crystal & symmetry & system & method & remark & result \\
\hline
Ag5Al3 & - & (100) thin film, about 9 Å thick ({103} on the underlying tetragonal axes), with Au for the outermost Ag & DFT (LDA) & - & N(E) within ~0.2 eV of E_F 0.327 states/eV per atom \\
Ca3Mg4La & No. 123 & (110)-oriented surface, 11.1 Å film & DFT-PBEsol & - & N(E) within ~0.2 eV of E_F 1.132 states/eV per atom \\
UWC2 & No. 62 & (100)-oriented surface, 11.2 Å film & MS-B86bl & - & N(E) within ~0.2 eV of E_F 1.161 states/eV per atom \\
RhNiCu2 & I-4m2 & - & DFT (LDA) & - & N(E) within ~0.2 eV of E_F 1.407 states/eV per atom; mean magnitude of the group velocity on the Fermi surface 1.525 10⁵ m/s; electron spin polarization in an energy window around E_F -19.07 %; largest single-site spin moment (m_max) 0.291 Bohr magnetons \\
MnAl2Ge & Cmcm & (001) surface, 11.8 Å film & HSE12 & - & N(E) within ~0.2 eV of E_F 0.303 states/eV per atom; electron spin polarization in an energy window around E_F -15.98 %; largest single-site spin moment (m_max) 3.332 Bohr magnetons \\
AuInSn & No. 216 & - & HSEsol+SOC & - & N(E) within ~0.2 eV of E_F 0.313 states/eV per atom; mean magnitude of the group velocity on the Fermi surface 11.49 10⁵ m/s \\
ZrNbSb & No. 139 & (001)-oriented surface, 22.3 Å film & AM05 & - & N(E) within ~0.2 eV of E_F 0.661 states/eV per atom \\
Sc6PAs5 & No. 12 & (010)-oriented surface, 17.1 Å film & DFT-PBEsol & - & N(E) within ~0.2 eV of E_F 0.195 states/eV per atom \\
RhNi4Al5 & No. 123 & (110)-oriented surface, 6.1 Å film & DFT-PBEsol & - & N(E) within ~0.2 eV of E_F 0.500 states/eV per atom \\
V2O3 & C2/m & - & DFT (LDA) & - & N(E) within ~0.2 eV of E_F 0.681 states/eV per atom \\
Ti2MnIn & No. 123 & - & HISS & - & N(E) within ~0.2 eV of E_F 0.234 states/eV per atom; mean magnitude of the group velocity on the Fermi surface 3.465 10⁵ m/s \\
CaRhSb2 & P4/nmm & (100) surface, 4.3 Å film & DFT-HSE06 & doubtful & N(E) within ~0.2 eV of E_F 0.455 states/eV per atom \\